barium monoferrite in #36
functional: r2SCAN+U
average Bader charge of Ba: 1.63 e
average Bader charge of Fe: 1.76 e
average Bader charge of O: -1.29 e

Ir5Ti in #65
functional: DFT (r2SCAN)
L*: 85
a* value: 1
b* (CIELAB color): 0.00
C* (CIELAB color): 1